Computed values

According to DD-PBE0 on HSE06 geometries, a vacancy on the oxygen sublattice (V_O) in zinc monoxide (charge +1, spin 1/2, about C3v symmetry, nucleus: Zn with 3 O at 1.92 Å, 3.41 Å from the atom with the most spin) (remark: this charge is never the stable one) has a zinc-67 nuclear quadrupole coupling constant (NQCC) of 49.9 MHz and a spin density integrated over the atom's Voronoi cell of 0.133 electrons.
At the ωB97X-D3(BJ) level, gaseous Sn(CF3) (name: (trifluoromethyl)tin) shows a Sn partial atomic charge (Hirshfeld) of 0.28 e, a net Hirshfeld charge on the CF3 ligand of -0.28 e, a net Hirshfeld spin population at the Sn site of 0.94 and a Hirshfeld spin on the CF3 fragment of 0.06.
According to r2SCAN+rVV10, a single Ru adatom on the Ta(110) surface whose outermost layer is one-quarter W (remark: this method missed its lab check on metal adatoms; the added element's arrangement is assumed) has an energy of adsorption from the free atom (negative for stable adsorption) of -6.988 eV.
At the DFT (LDA) level, P42/nmc HfO2 with 6.25 cation% Si layered plane by plane into adjacent cation planes normal to the polar phase's c-axis (no external stress, supercell composition Hf30Si2O64) (remark: not checked against measurements; the tetragonal cell is distorted, and is tetragonal only on average; the cell is held, and may deform if free) shows a direction-averaged optical permittivity of 5.07.
According to DD-r2SCAN, mercury replacing silicon (Hg_Si) in α-quartz silicon(IV) oxide [P3_221] (total magnetic moment 1 μB for q = +1 and 0 μB for q = 0) (remark: it has rearranged away from the named sites; the same atoms are lower as another defect) has a ΔQ (+1/0) of 3.79 amu^½ Å and a largest atom displacement on changing charge state, +1/0 of 0.24 Å.
At the DFT (r2SCAN) level, the polar Pca2₁ phase of HfO2 with 12.5 cat.% Dy and compensating vacancies on 3.12% of O sites (stress-free, one Hf28Dy4O62 SQS, monodomain, 1 = long axis, 3 = polarization direction with fluorite as the nonpolar reference) (remark: not checked against measurements) shows a stress-form piezoelectric constant (e33) of -0.71 C/m², a stress-form piezoelectric constant (e31) of -0.64 C/m², a stress-form piezoelectric constant (e32) of -1.06 C/m², a stress-form piezoelectric constant (e15) of 0.08 C/m² and a stress-form piezoelectric constant (e24) of 0.63 C/m².
According to PBEsol + Boltzmann transport with a constant mean free path, Ca4Pd4Si3 [C2/c] (r2SCAN-relaxed structure, b < c < a) (remark: not checked against measurements) has a transverse ordinary magnetoresistance Δρ/ρ0 (three-axis mean, B × mean free path = 100 T·nm) of 5.4 %, a transverse ordinary magnetoresistance Δρ/ρ0 (three-axis mean, B × mean free path = 1000 T·nm) of 120 %, a longitudinal orbital magnetoresistance Δρ/ρ at Bℓ = 100 T nm, averaged over three axes of 3.1 % and a longitudinal orbital magnetoresistance Δρ/ρ at Bℓ = 1000 T nm, averaged over three axes of 49 %.
According to rev-vdW-DF2//r2SCAN+rVV10, InMe3 adsorbed on fluorinated monoclinic ZrO2(-111), with 18.0 F per nm² (coverage 0.75 per nm², reacted: split into InC2H6 (on F) and CH3 (on Zr), 1 In-C bond opened) (remark: not checked against measurements; the surface is metastable, as it has a lower form; other products may be lower) has an E_ads for reactive adsorption from the gas phase (negative if exothermic) of -1.06 eV.